{"formula": "amorphous Y2O3", "case": "interstitial B, mean over sites", "xc": "DFT-r2SCAN", "remark": "the same calculation in HSE06 failed its lab check; a learned potential made the glass", "transition level above valence band (+3/+2) [eV]": 3.30, "transition level above valence band (+2/+1) [eV]": 2.86, "transition level above valence band (+3/+1) [eV]": 3.08}